Relaxed structures from a DFT study of interstitial In near the interface of amorphous HfO2 on amorphous In3GaZn2O8

They can include metastable forms and reference structures, such as a clean host or a free molecule. Learned potentials proposed many of the starting structures, and made any amorphous part.

A periodic cell (Ga10Hf40In31O160Zn20, charge +1), relaxed in r2SCAN:
261
Lattice="11 0 0 0 11 0 0 0 26.6804" pbc="T T T"
O 4.332 5.758 0.338
In 1.706 9.262 0.256
O 5.038 0.042 0.511
Ga 0.826 4.105 0.736
O 3.458 8.275 0.721
O 10.489 5.41 0.909
In 9.614 1.86 0.953
Zn 5.034 1.907 1.074
O 0.386 7.807 1.125
O 6.989 5.324 1.414
Zn 6.887 7.406 1.404
O 7.391 9.674 1.459
O 8.835 7.362 1.57
In 9.576 9.415 1.781
O 0.552 2.637 1.902
In 4.845 9.529 1.943
O 0.657 10.252 1.868
In 1.855 0.985 1.954
O 1.922 5.075 1.976
In 3.634 6.529 2.118
Zn 7.189 0.464 2.213
In 8.859 5.29 2.338
O 3.533 2.2 2.388
Zn 5.889 4.152 2.429
Ga 0.71 6.473 2.4
O 9.192 0.433 2.471
O 6.392 2.31 2.503
O 5.373 7.635 2.739
O 9.11 3.226 2.765
O 3.099 10.44 2.891
Zn 3.002 3.822 3.303
O 2.083 7.37 3.292
O 4.578 5.044 3.463
O 5.766 10.752 3.499
In 1.484 9.287 3.643
O 10.484 5.945 3.661
Zn 4.223 0.892 3.776
O 10.223 9.123 3.87
Zn 7.7 2.478 3.969
In 10.957 3.434 3.971
O 0.626 1.326 4.236
O 7.867 5.668 4.234
In 9.897 0.159 4.501
In 5.771 6.624 4.633
In 9.225 7.411 4.667
O 1.817 3.989 4.786
O 7.277 8.152 4.86
O 7.971 0.752 4.96
In 6.623 10.002 5.277
O 3.446 1.419 5.408
O 9.762 3.734 5.634
O 3.821 6.966 5.583
O 7.015 3.164 5.688
O 1.811 9.421 5.68
Ga 8.061 4.717 5.867
In 1.495 1.199 6.169
In 2.582 5.346 6.177
O 4.715 9.778 6.255
O 6.303 5.599 6.363
Ga 3.32 8.54 6.377
O 10.626 0.065 6.5
O 9.909 7.969 6.548
Ga 4.206 0.48 6.799
Zn 5.456 3.677 6.84
In 7.559 1.493 6.976
Zn 0.331 9.206 6.964
O 7.379 10.417 7.194
O 5.488 1.626 7.389
O 3.783 4.306 7.467
O 8.801 5.377 7.472
O 0.996 5.617 7.451
In 10.589 4.044 7.617
O 2.696 0.348 7.83
O 0.818 2.29 7.882
Ga 9.173 7.107 7.95
O 9.046 2.395 8.059
O 2.739 8.165 8.07
Zn 6.313 6.184 8.16
In 10.294 0.655 8.509
O 7.555 7.647 8.744
O 6.277 4.201 8.771
O 0.392 9.789 8.876
Zn 1.548 6.768 8.951
In 6.914 9.719 9.047
Zn 2.129 1.958 9.29
O 10.457 7.173 9.334
Zn 5.291 1.285 9.377
In 2.558 9.811 9.395
In 4.286 4.497 9.526
O 7.161 1.362 9.634
In 8.002 3.503 9.652
O 10.079 4.344 9.72
O 8.918 10.146 9.701
O 4.851 10.323 9.666
O 5.244 6.609 9.786
O 3.942 2.472 9.871
O 2.659 5.616 10.232
Ga 10.294 8.944 10.257
O 10.345 1.218 10.489
O 1.833 8.072 10.612
O 2.277 0.427 10.671
Ga 9.859 5.992 10.732
O 7.992 5.439 10.938
In 6.999 7.244 10.96
In 8.388 0.7 11.137
O 1.635 2.952 11.116
In 3.758 7.26 11.141
O 6.704 9.28 11.204
O 9.164 7.734 11.404
In 10.603 3.07 11.468
Ga 5.114 10.145 11.636
O 8.493 2.972 11.7
Zn 0.71 0.354 11.783
In 3.442 1.889 11.919
O 10.944 9.58 11.95
O 4.018 4.009 12.109
In 2.022 4.758 12.087
O 10.814 5.184 12.163
O 3.635 9.162 12.167
O 5.24 0.863 12.337
O 5.413 6.702 12.495
In 1.492 8.339 12.735
In 7.992 4.72 12.902
O 7.931 0.662 13.069
O 10.839 1.57 13.068
O 2.683 6.506 13.199
Ga 4.863 5.091 13.274
In 9.31 8.554 13.391
O 2.526 0.843 13.547
O 6.311 4.05 13.798
O 7.779 6.91 13.786
O 10.98 7.268 13.776
O 5.567 9.779 13.806
O 1.274 3.807 13.959
Zn 6.053 7.893 13.977
Zn 3.493 10.198 14.149
Zn 9.22 1.657 14.151
Hf 6.321 0.528 14.262
O 9.292 4.358 14.428
Hf 0.089 5.418 14.432
Hf 1.129 1.818 14.713
O 2.262 8.695 14.723
O 4.317 5.259 15.045
O 5.092 1.959 15.157
O 8.164 0.418 15.438
Hf 3.169 6.961 15.375
Zn 9.695 10.184 15.356
O 0.519 10.842 15.481
O 10.348 2.342 15.636
Zn 8.297 6.683 15.621
O 4.977 7.917 15.643
Hf 5.75 3.877 15.815
O 1.552 5.827 15.897
O 2.396 2.273 16.248
O 10.012 5.881 16.237
O 3.232 10.64 16.194
O 5.941 10.851 16.294
O 7.444 2.75 16.363
O 6.96 5.395 16.413
Hf 9.233 3.81 16.507
Hf 1.554 9.656 16.717
Hf 4.32 1.166 16.896
O 7.669 7.981 16.964
Hf 5.815 8.952 17.172
O 2.58 7.805 17.313
Hf 7.757 0.89 17.353
O 4.577 3.432 17.387
O 10.829 8.247 17.375
O 0.132 4.056 17.594
O 9.505 10.627 17.575
Hf 0.645 6.363 17.676
Hf 2.047 3.293 17.902
O 9.248 2.046 18.24
O 8.617 4.618 18.258
Hf 9.062 8.767 18.348
O 5.939 1.288 18.377
Hf 7.051 6.004 18.368
O 5.362 7.413 18.437
O 4.493 9.912 18.515
O 7.255 10.006 18.547
O 1.357 10.639 18.478
O 3.364 1.861 18.701
O 2.172 5.167 18.726
O 0.91 2.108 19.114
Hf 10.522 0.541 19.198
O 5.964 4.816 19.364
Hf 3.637 8.141 19.405
Hf 5.223 2.992 19.484
Hf 10.065 3.649 19.465
O 10.681 5.854 19.506
O 8.348 7.17 19.474
O 1.507 7.711 19.753
O 10.029 9.493 19.969
Hf 5.909 10.698 20.05
Hf 2.516 0.658 20.119
O 6.829 2.465 20.529
Hf 1.533 5.766 20.648
O 9.844 1.902 20.686
O 3.641 6.553 20.651
O 4.529 1.038 20.751
O 8.74 4.482 20.762
O 2.735 9.693 20.754
O 5.09 9.031 20.916
O 0.645 0.165 20.994
O 0.498 3.971 21.039
O 4.266 3.691 21.16
Hf 9.292 6.338 21.158
Hf 0.714 9.062 21.2
O 7.339 10.679 21.39
O 2.295 1.912 21.731
O 0.096 6.975 21.88
Hf 7.48 3.5 22.022
Hf 0.312 2.119 22.091
O 8.03 7.621 22.08
Hf 4.391 5.499 22.242
O 6.404 5.22 22.384
O 2.254 5.644 22.543
Hf 3.902 9.14 22.609
Hf 4.146 2.155 22.672
Hf 8.208 9.535 22.663
O 1.958 8.563 22.829
O 10.222 9.406 22.787
O 4.192 0.036 23.122
O 8.847 5.38 23.09
O 6.182 2.371 23.269
O 8.904 2.609 23.271
O 4.794 7.374 23.28
O 4.027 4.058 23.64
O 0.606 0.671 23.72
O 0.439 3.251 23.806
Hf 7.247 6.605 23.807
Hf 1.34 6.869 23.838
O 7.263 8.662 24.252
O 8.61 10.926 24.251
Hf 9.731 4.202 24.535
O 3.208 1.841 24.565
Hf 7.521 1.71 24.683
Hf 10.502 10.255 24.69
O 6.126 0.197 24.923
O 10.917 5.911 24.907
O 3.727 9.204 24.86
O 5.744 5.802 24.999
O 2.79 6.305 25.058
O 0.572 8.506 25.235
Hf 4.115 0.125 25.267
Hf 1.167 1.903 25.269
O 8.045 3.522 25.479
O 8.382 6.297 25.496
Hf 3.854 4.326 25.61
Hf 4.471 7.388 25.601
Hf 7.277 9.898 26.064
O 10.82 0.588 26.188
O 10.595 3.142 26.19
O 9.28 9.165 26.21
O 5.299 3.166 26.346
O 2.165 3.51 26.289
Zn 6.766 4.699 26.294
Hf 10.015 7.124 26.355
O 2.361 0.318 26.495
O 6.028 8.309 26.54
O 7.915 0.98 26.647

A periodic cell (Ga10Hf40In31O160Zn20, charge +3), relaxed in r2SCAN:
261
Lattice="11 0 0 0 11 0 0 0 26.6804" pbc="T T T"
O 4.356 5.742 0.342
In 1.719 9.242 0.258
O 5.061 0.011 0.523
Ga 0.84 4.073 0.74
O 3.466 8.262 0.74
In 9.635 1.82 0.934
O 10.502 5.38 0.908
Zn 5.022 1.875 1.07
O 0.413 7.769 1.144
O 6.993 5.309 1.427
Zn 6.906 7.394 1.422
O 7.4 9.637 1.487
O 8.855 7.337 1.647
In 9.602 9.386 1.776
In 1.879 0.934 1.949
O 0.589 2.602 1.925
O 0.682 10.204 1.9
O 1.942 5.058 1.963
In 4.847 9.508 1.956
In 3.632 6.519 2.102
Zn 7.184 0.426 2.202
In 8.872 5.229 2.309
O 3.553 2.137 2.438
Zn 5.867 4.128 2.395
Ga 0.717 6.431 2.416
O 9.214 0.398 2.454
O 6.395 2.283 2.464
O 9.139 3.175 2.757
O 5.367 7.611 2.763
O 3.101 10.396 2.952
Zn 2.993 3.797 3.241
O 2.089 7.303 3.358
O 4.57 5.019 3.473
O 5.747 10.716 3.54
O 10.496 5.861 3.665
In 1.51 9.229 3.685
Zn 4.196 0.848 3.854
Zn 7.702 2.431 3.884
O 10.256 9.072 3.905
In 10.97 3.353 3.963
O 7.881 5.593 4.232
O 0.65 1.246 4.288
In 9.906 0.111 4.462
In 5.744 6.569 4.617
In 9.199 7.349 4.574
O 1.815 3.946 4.737
O 7.955 0.659 4.856
O 7.26 8.065 4.903
In 6.589 9.908 5.284
O 3.461 1.263 5.551
O 6.997 3.094 5.609
O 9.752 3.621 5.648
O 3.813 6.94 5.713
Ga 8.058 4.623 5.829
O 1.78 9.392 5.795
In 2.548 5.302 6.091
In 1.493 0.913 6.204
O 6.303 5.521 6.328
O 4.738 9.673 6.413
O 9.877 7.735 6.518
Ga 3.289 8.496 6.531
O 10.514 10.992 6.532
In 7.617 1.399 6.781
Zn 5.431 3.605 6.751
Zn 0.132 9.128 6.902
Ga 4.273 0.384 6.958
O 7.437 10.342 7.195
O 5.589 1.586 7.404
O 3.719 4.178 7.368
O 0.998 5.474 7.452
In 10.636 3.891 7.574
O 8.749 5.111 7.575
O 0.747 2.115 7.893
Ga 9.134 6.898 7.923
O 2.736 0.232 7.967
O 8.923 2.225 8.106
Zn 6.191 6.147 8.089
O 2.765 8.078 8.271
In 10.19 0.568 8.618
O 6.171 4.138 8.69
O 7.55 7.436 8.746
O 0.267 9.703 8.846
Zn 1.417 6.684 8.932
In 6.991 9.502 9.03
Zn 2.182 1.885 9.143
Zn 5.526 1.466 9.348
O 10.387 6.971 9.292
In 8.042 3.699 9.383
In 4.158 4.478 9.387
In 2.374 9.724 9.526
O 5.244 10.588 9.623
O 10.07 4.211 9.813
O 5.245 6.4 9.804
O 8.863 10.164 9.833
O 3.935 2.442 9.871
O 2.619 5.665 10.22
Ga 10.385 8.758 10.279
O 7.082 2.084 10.417
O 1.922 0.441 10.611
O 10.109 1.361 10.607
O 1.282 8.024 10.707
Ga 9.829 5.872 10.808
In 3.763 7.255 11.027
O 1.65 3.03 11.103
In 6.982 6.914 11.062
O 6.538 8.927 11.081
O 8.013 5.017 11.27
O 9.094 7.561 11.32
In 8.346 0.618 11.415
O 3.515 9.25 11.422
Ga 5.181 10.117 11.527
In 10.662 3.092 11.617
In 3.168 1.703 11.785
Zn 0.476 0.362 11.879
In 5.978 2.87 12.076
O 4.19 4.066 12.105
In 2.075 4.794 12.102
O 10.724 9.618 12.061
O 5.133 0.968 12.154
O 10.879 5.199 12.192
O 5.359 6.882 12.513
In 1.383 8.339 12.782
O 7.969 10.423 13.026
O 7.653 2.049 13.081
Zn 8.153 4.128 13.122
O 2.736 6.551 13.101
In 9.132 8.674 13.148
O 10.736 1.614 13.165
Ga 4.772 5.367 13.354
O 2.469 0.88 13.534
O 5.279 9.971 13.578
O 6.3 4.311 13.673
O 10.779 7.447 13.84
O 1.3 3.919 13.935
Zn 5.956 8.181 13.95
O 7.72 7.491 13.998
Hf 6.56 0.499 14.278
Zn 3.478 10.389 14.35
O 9.305 4.54 14.478
Hf 0.055 5.569 14.461
O 2.307 8.767 14.619
Zn 9.822 0.793 14.787
Hf 1.233 2.022 14.758
O 5.221 1.988 15.026
O 4.323 5.371 15.127
O 0.527 10.978 15.383
O 8.191 0.262 15.463
Hf 3.189 7.11 15.487
Zn 8.311 6.721 15.614
O 4.967 8.094 15.628
O 10.512 2.444 15.723
Hf 5.835 3.905 15.767
O 1.536 5.959 15.859
O 2.519 2.445 16.227
O 5.918 10.853 16.196
O 7.515 2.743 16.292
O 10.032 5.963 16.279
O 3.151 10.766 16.266
O 7.024 5.404 16.382
Hf 9.261 3.85 16.514
Hf 1.39 9.792 16.719
Hf 4.397 1.245 16.855
O 7.681 7.97 17.034
Hf 5.859 8.989 17.224
O 4.762 3.416 17.338
O 2.57 7.918 17.294
Hf 7.827 0.909 17.36
O 10.851 8.316 17.375
O 0.16 4.143 17.619
Hf 0.661 6.432 17.709
O 9.534 10.71 17.702
Hf 2.032 3.344 17.944
O 9.262 2.124 18.24
O 5.989 1.298 18.343
O 8.638 4.666 18.25
Hf 7.09 6.048 18.364
O 5.336 7.417 18.397
Hf 9.086 8.825 18.351
O 4.534 9.941 18.523
O 7.268 10.046 18.527
O 1.33 10.712 18.48
O 3.401 1.912 18.668
O 2.221 5.21 18.716
O 0.922 2.156 19.139
Hf 10.514 0.59 19.271
O 5.995 4.856 19.365
Hf 3.654 8.183 19.416
Hf 5.283 3.025 19.476
Hf 10.077 3.704 19.48
O 10.701 5.899 19.515
O 8.364 7.209 19.493
O 1.528 7.736 19.731
O 10.052 9.494 20.006
Hf 2.542 0.703 20.108
Hf 5.932 10.731 20.06
O 6.866 2.466 20.523
O 4.549 1.063 20.738
O 9.851 1.966 20.721
Hf 1.561 5.803 20.666
O 3.658 6.597 20.668
O 2.747 9.73 20.741
O 8.744 4.526 20.759
O 5.108 9.053 20.91
O 0.67 0.199 21.017
O 0.525 4.013 21.043
O 4.309 3.705 21.151
Hf 9.312 6.375 21.169
Hf 0.734 9.089 21.21
O 7.374 10.682 21.386
O 2.325 1.944 21.727
O 0.132 6.995 21.885
Hf 7.518 3.503 22.028
Hf 0.346 2.156 22.108
O 8.039 7.628 22.102
Hf 4.424 5.504 22.237
O 6.434 5.215 22.401
O 2.286 5.654 22.55
Hf 3.928 9.142 22.613
Hf 4.176 2.164 22.672
Hf 8.227 9.54 22.677
O 1.986 8.572 22.832
O 10.241 9.409 22.799
O 4.218 0.04 23.12
O 8.876 5.383 23.105
O 6.213 2.37 23.268
O 8.925 2.62 23.296
O 4.827 7.379 23.289
O 4.051 4.059 23.635
O 0.619 0.677 23.729
O 0.467 3.263 23.826
Hf 7.271 6.6 23.822
Hf 1.366 6.875 23.844
O 7.29 8.658 24.276
O 8.632 10.925 24.267
O 3.231 1.838 24.568
Hf 9.744 4.204 24.556
Hf 7.539 1.704 24.695
Hf 10.522 10.252 24.697
O 6.145 0.188 24.932
O 10.944 5.912 24.916
O 3.751 9.199 24.865
O 5.765 5.793 25.004
O 2.811 6.3 25.069
O 0.59 8.499 25.246
Hf 4.14 0.119 25.265
Hf 1.196 1.893 25.275
O 8.072 3.501 25.52
O 8.408 6.272 25.522
Hf 3.868 4.317 25.607
Hf 4.496 7.378 25.596
Hf 7.287 9.881 26.077
O 10.86 0.564 26.209
O 10.621 3.116 26.203
O 9.298 9.142 26.233
O 2.191 3.491 26.307
Zn 6.776 4.687 26.298
O 5.304 3.156 26.366
Hf 10.044 7.104 26.361
O 2.392 0.303 26.515
O 6.042 8.289 26.562
O 7.927 0.948 26.66

A periodic cell (Ga10Hf40In31O160Zn20, charge +3), relaxed in r2SCAN:
261
Lattice="11 0 0 0 11 0 0 0 26.6804" pbc="T T T"
O 4.369 5.742 0.343
In 1.726 9.249 0.259
O 5.063 0.026 0.52
Ga 0.847 4.089 0.738
O 3.473 8.265 0.738
In 9.637 1.84 0.931
O 10.514 5.398 0.919
Zn 5.026 1.893 1.053
O 0.415 7.791 1.149
O 7.002 5.319 1.425
Zn 6.916 7.401 1.405
O 7.408 9.645 1.476
O 8.862 7.35 1.628
In 9.607 9.401 1.777
In 1.882 0.958 1.937
O 0.584 2.621 1.92
In 4.865 9.516 1.945
O 0.687 10.226 1.901
O 1.946 5.07 1.969
In 3.64 6.526 2.098
Zn 7.19 0.447 2.165
In 8.879 5.259 2.317
O 3.551 2.173 2.404
Zn 5.868 4.14 2.386
Ga 0.726 6.451 2.415
O 9.214 0.417 2.454
O 6.383 2.292 2.474
O 9.132 3.199 2.757
O 5.382 7.622 2.751
O 3.121 10.419 2.924
Zn 2.998 3.812 3.256
O 2.103 7.32 3.354
O 4.577 5.032 3.467
O 5.778 10.729 3.526
O 10.508 5.894 3.675
In 1.531 9.252 3.666
Zn 4.238 0.88 3.787
Zn 7.703 2.437 3.886
O 10.267 9.099 3.904
In 10.964 3.397 3.951
O 7.9 5.642 4.229
O 0.657 1.304 4.279
In 9.931 0.143 4.453
In 5.765 6.599 4.593
In 9.226 7.384 4.608
O 1.811 3.966 4.751
O 7.984 0.686 4.89
O 7.281 8.098 4.924
In 6.624 9.949 5.287
O 3.47 1.352 5.456
O 7.018 3.125 5.607
O 9.767 3.685 5.645
O 3.833 6.952 5.699
Ga 8.066 4.665 5.826
O 1.819 9.406 5.756
In 2.532 5.343 6.089
In 1.52 1.081 6.197
O 6.301 5.543 6.293
O 4.744 9.726 6.358
O 10.576 0.052 6.509
Ga 3.319 8.522 6.484
O 9.886 7.837 6.555
Zn 5.419 3.634 6.714
Ga 4.267 0.449 6.839
In 7.626 1.448 6.81
Zn 0.22 9.186 6.89
O 7.418 10.397 7.233
O 3.697 4.193 7.337
O 5.581 1.613 7.362
O 0.985 5.551 7.473
In 10.612 3.96 7.585
O 8.765 5.195 7.563
O 2.787 0.356 7.925
O 0.795 2.225 7.906
Ga 9.099 6.984 7.932
Zn 6.103 6.188 8.035
O 8.982 2.31 8.076
O 2.811 8.128 8.233
In 10.269 0.637 8.545
O 6.139 4.177 8.617
O 7.476 7.459 8.709
O 0.5 9.844 8.791
Zn 1.498 6.75 8.916
In 7.014 9.521 9.055
Zn 5.412 1.37 9.286
Zn 2.101 1.934 9.307
O 10.377 7.158 9.314
In 7.974 3.691 9.379
In 4.142 4.472 9.357
In 2.691 9.821 9.476
O 5.083 6.476 9.715
O 8.975 10.093 9.737
O 5.146 10.491 9.661
O 3.947 2.451 9.919
O 9.932 4.301 9.899
Ga 10.596 8.919 10.124
O 7.081 1.857 10.178
O 2.554 5.569 10.236
O 10.293 1.296 10.528
O 2.155 0.417 10.69
O 1.358 7.998 10.702
Ga 10.029 5.956 10.763
In 6.816 6.835 10.939
In 3.618 7.184 11.111
O 6.665 8.937 11.141
O 1.546 2.915 11.195
O 7.302 4.765 11.213
In 8.473 0.626 11.3
O 3.586 9.197 11.446
O 8.828 7.137 11.462
Ga 5.242 10.065 11.583
Zn 0.607 0.321 11.793
In 10.48 3.017 11.784
In 3.326 1.788 11.901
In 6.277 2.919 11.893
O 10.649 9.563 11.935
In 2.041 4.684 12.136
O 4.169 3.934 12.15
O 10.894 5.201 12.206
O 5.402 1.017 12.31
O 8.413 2.574 12.391
O 5.281 6.761 12.524
In 1.269 8.303 12.796
Zn 8.148 4.534 13.012
In 8.958 8.658 12.951
O 7.969 10.598 13.001
O 2.565 6.512 13.137
O 10.833 1.389 13.177
Ga 4.852 5.175 13.356
O 2.587 0.924 13.603
O 5.198 9.859 13.572
O 6.344 4.098 13.737
O 10.641 7.478 13.816
O 1.199 3.864 13.963
Zn 5.84 8.042 13.975
O 7.663 7.624 14.107
Hf 6.386 0.369 14.329
Hf 0.038 5.609 14.443
Zn 3.39 10.324 14.373
O 9.249 4.66 14.473
O 2.244 8.727 14.605
Zn 9.766 0.698 14.726
Hf 1.179 1.957 14.769
O 5.247 1.921 15.116
O 4.314 5.313 15.089
Hf 3.143 7.044 15.432
O 0.487 10.94 15.425
O 8.09 0.354 15.452
Zn 8.338 6.745 15.629
O 10.412 2.416 15.66
O 4.908 8.012 15.668
Hf 5.834 3.876 15.829
O 1.518 5.907 15.859
O 5.792 10.701 16.148
O 2.482 2.371 16.247
O 10.047 5.98 16.298
O 3.098 10.701 16.294
O 7.513 2.786 16.37
O 6.995 5.421 16.381
Hf 9.269 3.875 16.48
Hf 1.341 9.749 16.758
Hf 4.332 1.182 16.877
O 7.663 7.933 17.081
Hf 5.837 8.919 17.243
O 2.507 7.86 17.271
Hf 7.838 0.936 17.38
O 4.68 3.4 17.358
O 10.817 8.299 17.413
O 0.16 4.105 17.6
Hf 0.668 6.426 17.712
O 9.52 10.698 17.706
Hf 2.038 3.323 17.944
O 8.651 4.658 18.241
O 5.966 1.268 18.303
O 9.264 2.103 18.268
Hf 7.102 6.021 18.371
O 5.31 7.373 18.431
Hf 9.058 8.818 18.379
O 4.516 9.91 18.53
O 7.244 10.038 18.517
O 1.307 10.684 18.516
O 3.382 1.868 18.683
O 2.212 5.188 18.73
O 0.915 2.146 19.153
Hf 10.502 0.576 19.287
O 6.003 4.806 19.348
Hf 3.642 8.161 19.432
Hf 5.262 2.992 19.47
Hf 10.084 3.694 19.472
O 10.705 5.88 19.518
O 8.36 7.191 19.514
O 1.525 7.725 19.743
O 10.03 9.489 20.032
Hf 2.525 0.684 20.13
Hf 5.921 10.71 20.057
O 6.859 2.421 20.501
O 4.543 1.046 20.739
O 9.841 1.96 20.734
Hf 1.559 5.786 20.672
O 3.652 6.575 20.679
O 8.738 4.512 20.751
O 2.739 9.717 20.761
O 5.099 9.037 20.915
O 0.656 0.19 21.038
O 0.515 4.004 21.056
O 4.315 3.692 21.152
Hf 9.315 6.358 21.175
Hf 0.726 9.076 21.222
O 7.366 10.66 21.381
O 2.32 1.938 21.737
O 0.133 6.987 21.891
Hf 7.512 3.474 21.999
Hf 0.337 2.151 22.113
O 8.046 7.623 22.104
Hf 4.429 5.493 22.243
O 6.442 5.2 22.392
O 2.285 5.639 22.559
Hf 3.923 9.136 22.62
Hf 4.173 2.156 22.673
Hf 8.231 9.535 22.676
O 1.983 8.564 22.843
O 10.244 9.402 22.814
O 4.215 0.036 23.122
O 8.887 5.387 23.102
O 6.213 2.36 23.259
O 8.918 2.62 23.29
O 4.824 7.371 23.29
O 4.055 4.052 23.638
O 0.621 0.678 23.737
O 0.465 3.262 23.829
Hf 7.278 6.594 23.814
Hf 1.369 6.865 23.847
O 7.291 8.654 24.273
O 8.631 10.926 24.27
O 3.233 1.838 24.572
Hf 9.745 4.206 24.551
Hf 7.536 1.71 24.693
Hf 10.524 10.255 24.703
O 6.146 0.19 24.929
O 10.947 5.909 24.924
O 3.752 9.197 24.867
O 5.77 5.793 25
O 2.816 6.296 25.076
Hf 4.141 0.118 25.264
Hf 1.196 1.899 25.276
O 0.592 8.499 25.253
O 8.079 3.502 25.52
O 8.412 6.277 25.519
Hf 3.875 4.318 25.607
Hf 4.501 7.377 25.593
Hf 7.295 9.883 26.066
O 10.856 0.577 26.213
O 10.626 3.132 26.204
O 9.303 9.151 26.231
O 5.323 3.16 26.347
O 2.199 3.494 26.31
Zn 6.789 4.696 26.295
Hf 10.048 7.113 26.362
O 2.391 0.305 26.51
O 6.041 8.299 26.558
O 7.924 0.958 26.666
